Computed values

formula & symmetry & theory & remark & E$_{form}$ [eV per atom] \\
\hline
iron cobalt gallium silicide (Fe$_{4}$Co$_{8}$Ga$_{3}$Si) & Pm-3m, #221 & PET-OMat-S (machine-learned potential) & - & -0.3 \\
Pd2NiSn & P4/mmm & PET-OMat-S (machine-learned potential) & - & -0.4 \\
Mg$_{4}$Se$_{5}$Te$_{2}$Zn$_{3}$ & R3m, #160 & DFT-r2SCAN & - & -0.9 \\
iron telluride (FeTe$_{3}$) & P2$_{1}$/m, #11 & DFT-HSE06 & doubtful: it includes the strain energy of another functional's geometry & 0.3 \\